When HfNi7P2 [I4/mmm] is calculated with r2SCAN meta-GGA, the L* value is 79, the CIELAB a* is -2, the yellowness (b*) is 5 and the chroma in the CIE L*a*b* colour space is 5.